Q: What does HSE06 ΔSCF on r²SCAN+rVV10 geometries give for a C atom (bonded to 3 H and N; C-N 1.46 Å; one of 7 alike) of intact adsorbed Ti(NMe2)4 on bare, unpassivated (-111) surface of the monoclinic polymorph of ZrO2 (adsorbate coverage of 0.75 per nm²) (remark: its lab check passed, but had no case like this)?
A: The core-level C 1s binding energy (from the vacuum level of the adsorbate-free surface, calibrated to one measured line) is 290.33 eV.

Task: estimate the HSE06 ΔSCF on r²SCAN+rVV10 geometries result for a C atom (bonded to H, O and 2 C) of intact adsorbed AlMe2(OiPr) on bare α-quartz SiO2(0001), closed by siloxane bridges (adsorbate coverage of 0.70 per nm²) (remark: its lab check passed, but had no case like this).
Answer: core-level C 1s binding energy (from the vacuum level of the adsorbate-free surface, calibrated to one measured line) 292.32 eV

Q: What does r²SCAN ΔSCF on r²SCAN+rVV10 geometries give for a C atom (bonded to O and 2 C, and to O of the surface) of intact adsorbed hexafluoroacetylacetone (enol) on hydroxylated hexagonal La2O3(0001), with 10.0 OH per nm² (coverage 0.83 per nm²) (remark: its lab check passed, but had no case like this; one of several forms of this termination; the surface is metastable, as it has a lower form; a bond of the surface opens; a little less sure, as it converged slowly)?
A: The core-level C 1s binding energy (from the vacuum level of the adsorbate-free surface, calibrated to one measured line) is 292.02 eV.

Task: estimate the r²SCAN ΔSCF on r²SCAN+rVV10 geometries result for a C atom (bonded to 3 H and N; C-N 1.43 Å) of intact adsorbed Ta(NMe2)5 on bare, unpassivated (-111) surface of the monoclinic polymorph of HfO2 (adsorbate coverage of 0.76 per nm²) (remark: its lab check passed, but had no case like this; partly dissociated, with a bond stretched by over 18%).
Answer: core-level C 1s binding energy (from the vacuum level of the adsorbate-free surface, calibrated to one measured line) 290.89 eV

Q: What does HSE06 ΔSCF on r²SCAN+rVV10 geometries give for a C atom (bonded to 3 H and C; one of 2 alike) of intact adsorbed AlMe2(OiPr) on β-Si3N4(0001) with 6.0 OH and 6.0 NH per nm² (coverage 0.67 per nm²) (remark: its lab check passed, but had no case like this; the surface is metastable, as it has a lower form)?
A: The core-level C 1s binding energy (from the vacuum level of the adsorbate-free surface, calibrated to one measured line) is 289.98 eV.

Task: estimate the r²SCAN ΔSCF on r²SCAN+rVV10 geometries result for a C atom (bonded to 3 H and N; one of 6 alike) of intact adsorbed HfCp(NMe2)3 on clean NiSi(010) (Pnma setting, b the shortest axis) (adsorbate coverage of 0.44 per nm²) (remark: its lab check passed, but had no case like this; the thin slab distorts; the surface is metastable, as it has a lower form).
Answer: core-level C 1s binding energy (from the Fermi level, calibrated to one measured line) 285.79 eV

Task: estimate the HSE06 ΔSCF on r²SCAN+rVV10 geometries result for a C atom (in C5H7O2; bonded to O and 2 C; one of 2 alike) of reacted acetylacetone (enol) (split into C5H7O2 (on In) and H (on O)) on hydroxylated bixbyite In2O3(111), with 3.4 bridging OH per nm² (coverage 0.56 per nm²) (remark: other products may be lower; less sure, as electrons probably drifted into a level that the hole pulls down).
Answer: core-level C 1s binding energy (from the vacuum level of the adsorbate-free surface, calibrated to one measured line) 291.60 eV

Task: estimate the r²SCAN ΔSCF on r²SCAN+rVV10 geometries result for a C atom (in CH3In; bonded to 3 H and In) of reacted InMe3 (split into CH3In (on Pd) and 2 × CH3 (on Pd)) on pristine palladium (111) substrate (adsorbate coverage of 0.95 per nm²) (remark: its lab check passed, but had no case like this; other products may be lower; a charge-transfer final state, so the main line may lie higher).
Answer: core-level C 1s binding energy (from the Fermi level, calibrated to one measured line) 283.57 eV